Calculated properties

CuSbS4 [C2/c] by rVV10 → cell volume per atom 25.5 Å³ per atom
cubic CaZrF6, (001) biaxial strain, ε = +1.6% by DFT (r2SCAN) → cell volume per atom 20.0 Å³ per atom
Ta3NbCo4Ge4 [P-43m], +0.5% uniaxial strain along [110] by HSE12 → cell volume per atom 14.9 Å³ per atom
Nb2MoRu4Rh [P4/mmm, tetragonal] by hybrid DFT (HSE06) → cell volume per atom 14.6 Å³ per atom